Computed values

Compound & Space group & Method & Bulk modulus B$_0$ [GPa] \\
\hline
Rh2B & P63/mmc & DFT-r2SCAN & 257 \\
LiHg$_2$InTe$_4$ & I$\bar{4}$ & DFT-r2SCAN & 32 \\